Computed values

r2SCAN meta-GGA predicts that HfMnSiH [P4/nmm] has a compression modulus of 166 GPa. r2SCAN meta-GGA predicts that Mn3ReO8 [No. 164] has a volume of 10 A^3/atom. r2SCAN+rVV10 predicts that La2V5Sb3 [No. 160] has a volume of 22 A^3/atom. r2SCAN meta-GGA gives Na3Ni2O6 [No. 12] a ΔEf of -1.1 eV/atom. r2SCAN+U+rVV10 gives NiCoScF7 [No. 33] a magnetic moment of 0.0 μB/atom. r2SCAN+rVV10 gives Mg2Sc2Te5 [No. 12] a volume of 28 A^3/atom. r2SCAN meta-GGA gives Ca2PdZrO6 [P21/m] a crystal density of 5.10 g/cm³, a decomposition energy (negative if stable) of 24 meV atom⁻¹ and a cohesive energy per atom of 5.72 eV/atom. r2SCAN meta-GGA gives GaSbO4 (gallium antimonate) [No. 18] (spin-restricted) a volume of 11 A^3/atom.